formula, symmetry, case, method, remark, result
zirconium, "P6₃/mmc, hexagonal", Au_Zr, optB86b-vdW on r2SCAN geometries, not checked against measurements, "dissolution energy of Au, referenced to bulk Au -0.84 eV"
reconstructed amorphous Al₂O₃ with F, -, "one impact of a neutral 25 eV Ar atom, normal incidence, aimed 0.1 Å from the highest atom (F), path passing 0.07 Å from F 1.3 Å above the top and 0.98 Å from Al at the top, slab at 0 K", r2SCAN molecular dynamics, "one trajectory, not a mean; a learned potential made the glass", maximum depth d_max of Ar below the topmost host atom (negative above it) -0.31 Å; r_min(projectile–Al) over the trajectory 2.70 Å; r_min(projectile–F) over the trajectory 1.54 Å; r_min(projectile–O) over the trajectory 2.49 Å; maximum recoil energy of any Al target atom 3.80 eV; maximum recoil energy of any O target atom 1.51 eV
gas-phase ion-pair formation e⁻ + Mg(EtCp)F → MgF⁺ + EtCp⁻ + e⁻, -, -, r2SCAN-D4//ωB97X-D3(BJ), not checked against measurements, thermochemical threshold at 0 K 9.60 eV
monoclinic zirconium oxide, -, "nearest-neighbor N_O–Mg_Zr pair, lowest-energy configuration for each charge state", HSE06, the supercell may bias an open shell's anisotropy; a charge isn't stable at this strain; not checked against measurements, "CTL (+2/+1) referenced to the valence band edge, -2% in-plane biaxial strain on (001) 2.247 eV"
the reaction Ir(CH2CHCHCH)(Cp)* → Ir(Cp)* + CH2CHCHCH* on Ir(100), -, -, r2SCAN+rVV10//rev-vdW-DF2, the same calculation in rev-vdW-DF2 missed its lab check, transition-state energy relative to the adsorbed reactant 0.38 eV
Nb((CH₃)₃CN)(N(CH₃)₂)3 + CH₃OH → Nb((CH₃)₃CNH)(N(CH₃)₂)3(CH₃O) addition channel in the gas phase, -, -, transition-state theory with Eckart tunneling on PW6B95-D3(BJ)//ωB97X-D3(BJ), not checked against measurements; may be far slower at low pressure, log10 k_HPL at 100 °C (k in cm³/molecule/s) -18.1; log10 k_HPL at 200 °C (k in cm³/molecule/s) -17.4; log10 k_HPL at 300 °C (k in cm³/molecule/s) -16.9; log10 k_HPL at 400 °C (k in cm³/molecule/s) -16.6
pre-reaction complex of the gas-phase protolysis Pt(CH₃O)(CH₃)(CO)₂ + CH₃OH → Pt(CH₃O)₂(CO)₂ + CH₄, -, multiplicity: singlet, PBE0-D3(BJ)//ωB97X-D3(BJ), not checked against measurements, ΔH(298 K) relative to separated reactants -34.6 kJ mol⁻¹
a-InGaZnO (In:Ga:Zn = 2:3:1), -, "Ga atom (neighbours O at 1.80, 1.89 and 1.92 Å; H at 1.59 and 2.01 Å; nearest metal Ga at 2.91 Å; 1.59 Å from the defect) at an O vacancy holding two H (charge 0; as two H on metals; the missing O was bonded to 2 In and 1 Ga; nearest metals Ga at 1.8 Å, In at 2.1 Å, In at 2.5 Å, Ga at 3.0 Å and Zn at 3.0 Å)", HSE06 ΔSCF on r2SCAN geometries, not checked against measurements; a learned potential made the glass, gallium 2p core-level binding energy minus its mean value in the film without defects 0.10 eV
Si on Al's site near the interface of amorphous Al2O3 on amorphous SiO2, -, "0.1 Å into the amorphous Al2O3 from interface 2, at a site bonded to 4 O", HSE06, one site in one model; one charge is only metastable; the glass itself may hold the carrier; this method missed its lab check; includes rebonding, vertical CTL (0 → +1) referenced to the VBM of a-Al₂O₃ 2.30 eV; E_relax after vertical transition (0 → +1) 3.26 eV; configuration-coordinate difference ΔQ between the +1 and 0 charge states 5.7 amu^½ Å
interstitial La in amorphous Ta₂N, -, "relaxation started from the biggest holes in the network, averaged over sites", PBEsol on r2SCAN geometries, "not checked against measurements; a learned potential made the glass; an estimate, as the glass settled further at some sites", E_sol (ref. bulk La) 0.88 eV
3C-carborundum, -, "Ag_Si, net spin moment: 2 μB for charge -1, 1 μB for charge -2", HSE06, "the spin is unsure; such barriers missed their lab check, and real ones can be far lower", classical electron capture barrier at charge -1 from the configuration coordinate diagram 0.01 eV; electron capture barrier from Marcus theory (initial charge state -1) 0.01 eV
hafnium zirconate, "Pc, monoclinic", "nearest-neighbor Ta_Hf–Sr_Hf pair, polar orthorhombic phase, Hf and Zr in alternate (001) planes, charge -2, spin 1/2, about C1 symmetry, nucleus: Zr with 7 O at 2.07 to 2.23 Å, 3.44 Å from the atom with the most spin", HSE06, hardly checked against measurements for such a metal; the isotropic part is numerically unsure by about 3 MHz; the isotropic part lacks core polarization, ⁹¹Zr isotropic hyperfine coupling constant -10.8 MHz
β-Si₃N₄(0001) surface with 6.0 NH₂ and 6.0 NH groups per nm², -, "N atom (in a molecule with no bond to the surface; bonded to 2 C and Ta; one of 3 alike) of intact adsorbed Ta(NtBu)(NEt2)3, areal coverage of 0.67 per square nanometer", HSE06 ΔSCF on r2SCAN+rVV10 geometries, not checked against measurements, ΔBE N 1s (ref. N bonded to 2 C and Ta in gaseous Ta(NtBu)(NEt2)3) -0.76 eV
bond cleavage in isolated Fe(CO)₄(PF₃)⁻ giving Fe(CO)₄ + PF₃⁻, -, -, ωB97M-V//ωB97X-D3(BJ), not checked against measurements; the double hybrid and the other functionals disagree; a ground state's spin is unsure; the ion is at best metastable, energy of dissociation at 0 K 2.53 eV
IGZO, "R3m, rhombohedral", "Pt_In, ordered model, q = +1", HSE06 (partly with r2SCAN force constants) + T-matrix, "not checked against measurements; the defect's scattering is probably a little low; a charged defect's resonance can depend on the cell's size; the real, disordered material conducts heat much less well", lowest phonon scattering resonance frequency (sharp or broad) from phase-shift analysis 2.6 THz
gaseous GaCl2(NMe2), -, name: dichloro(dimethylamido)gallium, G0W0@ωB97X-D3(BJ)//ωB97X-D3(BJ), -, "ionization energy of occupied level 1, counted from the highest, degenerate levels grouped 9.1 eV"